DFT results

Task: estimate the r2SCAN result for the (202̄1) facet of LuPt₂B (space group No. 180).
Answer: E_surf 1.92 J m⁻²

Q: What does r2SCAN give for the (111) surface of YCoSi2 (space group Cmcm) (no spin)?
A: The E_surf is 1.62 J m⁻².

Task: estimate the r2SCAN result for the (310) facet of In₃GaP₄ (space group No. 215).
Answer: E_surf 0.92 J m⁻²

Task: estimate the r2SCAN+rVV10 result for the (100) facet of Cs₂WO₄ (space group No. 62).
Answer: E_surf 0.37 J m⁻²

Task: estimate the r2SCAN result for the (123̄2) facet of rhombohedral BaTiO₃ (space group No. 160).
Answer: E_surf 1.06 J m⁻²

Task: estimate the r2SCAN result for the (001) facet of PbZrO₃ (space group No. 55).
Answer: E_surf 0.83 J m⁻²

Q: What does r2SCAN give for the (101) surface of LaAuS2 (space group Pnnm)?
A: The E_surf is 0.47 J m⁻².

Task: estimate the r2SCAN result for the (103) facet of Pd₃Cu₂ (space group No. 123).
Answer: E_surf 1.69 J m⁻²

Q: What does r2SCAN+rVV10 give for the (110) facet of Sc₅Te₄ (space group No. 87)?
A: The E_surf is 0.50 J m⁻².

Q: What does r2SCAN give for the (112̄3) facet of Sc₃MgAg₄ (space group No. 166)?
A: The E_surf is 1.33 J m⁻².

Task: estimate the r2SCAN result for the (105) facet of TiBe₈Sn₇As₁₆ (space group No. 82).
Answer: E_surf 0.90 J m⁻²

Q: What does r2SCAN give for the (211) facet of Al₃₁Sn (space group No. 221)?
A: The E_surf is 0.96 J m⁻².

Task: estimate the r2SCAN result for the (111) facet of MnCo₇ (space group No. 225).
Answer: E_surf 2.42 J m⁻²

Q: What does r2SCAN+rVV10 give for the (112) facet of LiNdBi (space group No. 62)?
A: The E_surf is 0.89 J m⁻².

Q: What does r2SCAN give for the (101) facet of TbTa₂Os₂ (space group No. 139)?
A: The E_surf is 2.30 J m⁻².

Q: What does r2SCAN give for the (100) facet of Mg₈Hg₄Zn₃BeS₁₆ (space group No. 119)?
A: The E_surf is 0.53 J m⁻².

Task: estimate the r2SCAN result for the (101) facet of CuCdIn₄ (space group No. 124) (remark: perhaps lowered by a distortion).
Answer: E_surf 0.53 J m⁻²

Task: estimate the r2SCAN result for the (101) facet of HfTa₃Ga₂ (space group No. 42).
Answer: E_surf 2.42 J m⁻²

Task: estimate the r2SCAN result for the (001) surface of Sm3Pd2Ge3 (space group Cmcm).
Answer: E_surf 1.10 J m⁻²

Task: estimate the r2SCAN result for the (10-1) surface of Nb5Mo (space group C2/m).
Answer: E_surf 2.65 J m⁻²

Q: What does r2SCAN+D4 give for the (012̄) facet of VS₂Cl₂ (space group No. 2)?
A: The E_surf is 0.19 J m⁻².

Q: What does r2SCAN give for the (201) facet of SrMg₃Ga₂ (space group No. 12)?
A: The E_surf is 0.75 J m⁻².

Q: What does r2SCAN+rVV10 give for the (102) facet of Sr₂Sn (space group No. 62)?
A: The E_surf is 0.74 J m⁻².

Task: estimate the r2SCAN result for the (001) facet of MgSn₂O₃ (space group No. 62).
Answer: E_surf 0.46 J m⁻²